1. La12Cu10O31 (space group C2): r²SCAN magnetisation 0.001 T, spin polarisation at Fermi level 21 %
2. tetragonal Ni14GeAs (space group P4/mmm, no. 123): r²SCAN magnetisation 0.52 T, spin polarisation at Fermi level -71 %
3. Hf2ZrCo2Si3 (space group Cmcm): r²SCAN magnetisation 0.14 T, spin polarisation at Fermi level -34 %
4. cubic Ca3MgZn (space group Pm-3m, no. 221): r²SCAN magnetisation 0.050 T, spin polarisation at Fermi level -15 %